First-principles data

According to ωB97M-V//ωB97X-D3(BJ), the gas-phase dissociation Ru(CO)3(PMe3) → Ru(CO)2(PMe3) + CO (remark: not checked against measurements) has a bond strength (BDE, 0 K) of 1.75 eV.
At the HSE06-D3(BJ)//r²SCAN+rVV10 level, the reaction LaH2* + F* → La vacancy + LaH2F(g) at a top La atom (originally bonded to 9 F) on LaF₃(0001) (lateral cell area of 1.33 nm²) (remark: not checked against measurements) shows a desorption energy of the etching product of 6.35 eV.
According to HSE06 hybrid DFT, Ag₂CaGe₂ (#139) (remark: not checked against measurements) has a G/A (ballistic) across (001) of 0.552 ×10¹⁵ S/m², a G/A (ballistic) across (100) of 0.421 ×10¹⁵ S/m², a G/A (ballistic) across (110) of 0.442 ×10¹⁵ S/m², a G/A (ballistic) across (101) of 0.449 ×10¹⁵ S/m², a G/A (ballistic) across (111) of 0.446 ×10¹⁵ S/m² and a ballistic conductance per area, mean over all planes of 0.477 ×10¹⁵ S/m².
According to RPA+rSE@PBEsol//r²SCAN+rVV10, HCl adsorbate on a clean InP(110) substrate (associative (non-dissociative) adsorption at 0.68 nm⁻²) (remark: not checked against measurements; at best metastable, as a reacted form is lower in r2SCAN+rVV10) has an adsorption energy (negative if bound) of -0.31 eV.
At the PBE0-D3(BJ)//ωB97X-D3(BJ) level, the formation of the MoHCl⁺/O⁻ ion pair (cation rearranged) in electron collisions with free Mo(O)HCl molecules (remark: not checked against measurements) shows a thermodynamic threshold (T = 0 K) of 13.14 eV.
At the RPBE//rev-vdW-DF2 level, the reaction 1/4 Ni2Si(s) + SiHCl3(g) → 1/2 NiSi(s) + 3/4 SiCl4(g) + 1/2 H2(g) (remark: not checked against measurements) shows a ΔE_elec of reaction of 0.00 eV, a Gibbs reaction energy at 200 °C, all gases at 1 bar each of -0.07 eV, a Gibbs reaction energy at 300 °C, all gases at 1 bar each of -0.07 eV and a Gibbs reaction energy at 400 °C, all gases at 1 bar each of -0.08 eV.
At the harmonic transition-state theory on r²SCAN+rVV10//rev-vdW-DF2 level, the reaction AlH3(N(CH3)3)* → AlH2(N(CH3)3)* + H* on Ir(111) precovered with 11.6 F per nm² (1.03 nm² cell) (remark: the same calculation in rev-vdW-DF2 missed its lab check on clean surfaces' barriers; it may split as it lands; the saddle has no imaginary mode on a rigid slab; may be too fast, as any rise to the separated fragments isn't counted) shows a base-10 logarithm of the forward reaction rate constant in s⁻¹ at 200 °C of 10.6, a base-10 logarithm of the forward reaction rate constant in s⁻¹ at 300 °C of 10.9 and a base-10 logarithm of the forward reaction rate constant in s⁻¹ at 400 °C of 11.1.
At the HSE06-D3//r²SCAN+rVV10 level, SiMe3(NHSiMe3) adsorbed on hydroxylated α-Al2O3(0001), with 15.3 bridging OH per nm² (associative (non-dissociative) adsorption at 0.73 nm⁻²) (remark: not checked against measurements) shows an adsorption energy (negative if bound) of -0.96 eV.
At the HSE06 on r²SCAN geometries level, an O atom (bonded to 1 In, 1 Ga and 2 Zn; 3.62 Å from the defect) at an O vacancy (charge +2; the missing O was bonded to 2 Ga and 1 Zn; nearest metals Ga at 1.6 Å, Zn at 1.9 Å, Zn at 2.5 Å, Ga at 2.8 Å and Zn at 3.1 Å) in a-InGaZnO₄ (remark: such values missed their lab check; a learned potential made the glass; includes a lasting rearrangement of the glass) shows a nuclear quadrupole coupling constant C_Q of ¹⁷O of -2.25 MHz.
At the r²SCAN+rVV10 level, monoclinic P21/c HfO₂ doped with 6.25% Ce on the cation sites (stress-free, Hf₃₀Ce₂O₆₄ SQS supercell, one configuration) shows a minimum pseudocubic lattice parameter of 5.121 Å, an intermediate pseudocubic lattice parameter of 5.206 Å and a max(a_pc, b_pc, c_pc) of 5.288 Å.
At the DD-PBE0 on HSE06 geometries level, a vacancy of Ge next to a vacancy of O in rutile GeO2 (P42/mnm) (charge -1, spin 1/2, about Cs symmetry, nucleus: Ge with 6 O at 1.87 to 1.95 Å, 3.36 Å from the atom with the most spin) (remark: the isotropic part lacks core polarization) shows an a_iso(⁷³Ge) of 0.59 MHz and a ⁷³Ge dipolar hyperfine constant T (A∥ = a_iso + 2T) of -0.06 MHz.
According to ωB97X-D3(BJ), the product complex of the gas-phase protolysis RuCp2 + HI → RuCpI + CpH (S = 0) has a separation of the hydrogen and carbon atoms between which the reaction forms a bond of 1.09 Å and a H-C MBO (bond formed on reaction) of 0.95.
According to PBEsol on r²SCAN geometries, glide on (111) with slip vector 1/2[11̄0] in BAs (boron monoarsenide) (#216) (shuffle set) (remark: not checked against measurements) has an unstable SFE with both in-plane and out-of-plane relaxation of 2732 mJ/m².
According to rev-vdW-DF2 on r²SCAN+rVV10 geometries, the reaction Si-CH3 + HCl → Si-Cl + CH4 of one molecule with one Si-CH3 bond in porous OSG low-k dielectric (SiCOH) with Si:CH3 = 3:2 (represented by Si₂₇C₁₈O₄₅H₅₄) (attack on Si bonded to 3 O and 1 C, cleaving one typical 1.84 Å bond to C that carries 3 H and 1 Si, at 111°, 111° and 112° to that bond) (remark: the same calculation in r2SCAN+rVV10 missed its lab check on reaction energies; the glass is a bond-switching model) has a reaction energy E_rxn (w.r.t. the isolated molecule and bare glass, by-product outgassed, negative if downhill) of -1.03 eV.
At the r²SCAN-D4//ωB97X-D3(BJ) level, the gas-phase electron-impact dissociative ionization IrS + e⁻ → S⁺ + Ir + 2e⁻ (remark: not checked against measurements; includes a large, rough spin-orbit shift) shows a thermodynamic threshold (T = 0 K) of 14.99 eV.
According to ωB97M-V//ωB97X-D3(BJ), cleavage of the CFI₂–F bond in gas-phase CF₂I₂ (remark: not checked against measurements) has a bond strength (BDE, 0 K) of 4.78 eV.
At the r²SCAN+rVV10 level, the band of the symmetric N-H stretch of weakly hydrogen-bonded NH2 bonded to Si (5 modes per cell) at the reacting site before the step N-H* + Hf(NEtMe)4 → N-Hf(NEtMe)3* + HNEtMe on β-Si3N4(0001) with 6.0 NH2 and 6.0 NH per nm² (1.5 nm² cell) (remark: not checked against measurements) shows an out-of-plane IR intensity per cell of 0.0 km/mol.
At the r²SCAN+SOC level, alpha-titanium carbosilicide (remark: not checked against measurements) shows a resistivity–mean free path product for transport along a, constant-λ approximation of 15.4 ×10⁻¹⁶ Ω m², a (ρ₀λ)_c, constant mean free path of 15.2 ×10⁻¹⁶ Ω m² and a direction-averaged ρ₀λ product (constant mean free path approximation) of 15.4 ×10⁻¹⁶ Ω m².
According to r²SCAN+rVV10, the reaction RuCp2 → C10H9Ru* + H* (by C-H scission; RuCp2 = bis(cyclopentadienyl)ruthenium) at a full inhibitor layer of butanal (bound by butanal → C4H7O* + ½ H2; 3.8 per nm²) on bare Ru(0001) surface (lateral cell area: 1.57 nm²) (remark: not checked against measurements; the inhibitors move aside, over an unknown barrier) has a transition-state energy relative to the separated reactants of 1.15 eV, a reaction barrier from the adsorbed state of 1.87 eV, an increase in TS energy caused by the inhibitor, relative to the uninhibited surface, each at its best site of 3.23 eV and an energy of the adsorbed products relative to the separated reactants of -0.24 eV.
According to RPBE at r²SCAN's lattice, N on a lattice site neighboring Ga on a lattice site in diamond cubic elemental silicon (0 charge state, C_3v configuration) has an average N–Si bond length (3 bonds of the defect N, 64-site supercell, single k-point) of 1.913 Å.
According to HSE06-D3(BJ)//r²SCAN+rVV10, the reaction O-H* + Ru(dmpd)2 → O-Ru(dmpd)* + Hdmpd (Ru(dmpd)2 = bis(2,4-dimethylpentadienyl)ruthenium) on a-SiO₂ slab with 4.1 surface OH per nm² (lateral cell area: 1.45 nm²) (remark: not checked against measurements; one patch of a glass that a learned potential made; the slab has a lower form) has an energy of the adsorbed products relative to the separated reactants of -0.62 eV, a reaction energy to the fully separated products, referenced to the separated reactants of 0.78 eV, a ΔE_r for non-interacting reactants going to non-interacting products, with the surface annealed of 0.68 eV and a desorption energy of the gaseous by-product of 1.41 eV.
According to r²SCAN+rVV10, a 6-atom Ni cluster on W(110) (unreacted with the surface) (remark: this method missed its lab check) has an energy of the heaped or upright form less the flat-lying form of 1.39 eV.
According to PBE0-D3(BJ)//ωB97X-D3(BJ), the EI fragmentation MoF₅(OH) + e⁻ → [OH]⁺ + MoF₅ + 2e⁻ (gas phase) (remark: not checked against measurements) has a thermodynamic threshold (T = 0 K) of 15.69 eV.
According to optB88-vdW//r²SCAN+rVV10, the reaction Ti(NMe2)4 → Ti(NMe2)3* + NMe2* (with further changes of bonds; Ti(NMe2)4 = tetrakis(dimethylamido)titanium) on Cu2O(100) with 5.6 bridging OH per nm² (a model of copper's native oxide) (1.43 nm² cell) (remark: not checked against measurements; other bonds change too) has an energy of the adsorbed products relative to the separated reactants of -2.05 eV.